DFT results

| formula | space group | system | functional | net spin moment of the cell [μB] | largest spin moment on one atom [μB] |
|---|---|---|---|---|---|
| Ba2In2O5 | Pmm2, #25 | neutral indium vacancy (6-fold site), supercell of 36 atoms | r²SCAN+D4 | 3 | 0.600 |
| RbCl2 | I4/mmm, #139 | sulfur dopant on a chlorine site (6-fold site), substitution level 1/20 | r2SCAN | 1 | 0.468 |